DFT results

r2SCAN+rVV10 gives a Mo atom (bonded to 6 F) of intact adsorbed MoF6 on Si-terminated bare CoSi2(111) surface (outermost trilayer Si-Co-Si) (coverage 0.91 per nm²) (remark: partly dissociated, with a bond stretched by over 18%; at best metastable, as a reacted form is lower) a shortest Mo–F bond of 1.85 Å, a maximum Mo–F bond length of 2.24 Å and a height h above the top non-H atom of the adsorbate-free slab of 2.7 Å.